- monoclinic ordered PdSe0.5S1.5 (Pc, no. 7), sheet, 2-layer: DFT-HSE06 conduction band minimum below the vacuum level 4.42 eV
- Ti2Ta2Ru3Cu (R3m), (11-20) surface, 8.7 Å film: MACE-MPA-0 (machine-learned potential) surface formation energy 1.94 J m-2
- NiCu8 (I4/mmm), (001) surface, 7.1 Å film: DFT-PBEsol surface formation energy 1.95 J m-2
- HfTa2TiO8 (Cm), neutral Ta vacancy (site 1 of 2), 36-atom cell: r2SCAN+D3(BJ) electronic density of states near the Fermi level (within about 0.4 eV) 0.149 states/eV per atom
- La2TiRh4Si3 (C222), Al substituting for Si (5-fold site), 1 in 9: DFT-r2SCAN electronic density of states near the Fermi level (within about 0.4 eV) 0.651 states/eV per atom
- Fe2CoPt3 (P4/mmm), Ni substituting for Fe (site 2 of 2), 25% Ni: DFT-HSE06 electronic density of states near the Fermi level (within about 0.4 eV) 0.415 states/eV per atom, DOS spin polarization near E_F -47.33 %, net magnetic moment of the simulation cell (spin only) 17.6 μB, highest spin magnetic moment among all atomic sites 3.497 μB
- CsCl-type CaHg (Pm-3m, no. 221), Hg-site Ag (Ag_Hg), site fraction 1/16: DFT-PBEsol electronic density of states near the Fermi level (within about 0.4 eV) 0.593 states/eV per atom
- orthorhombic ordered InCl0.25I0.75 (Cmmm, no. 65), In-site Cd (Cd_In) (next to 1 Cl and 5 I), site fraction 1/16: vdW-DF2 (remark: doubtful: the cells may differ in a second way, such as a distortion that only some of them made, so their differences needn't come from the stated change) computed largest E_g near the Fermi energy 0.624 eV, computed energy separation between the highest filled and lowest empty states 0.000 eV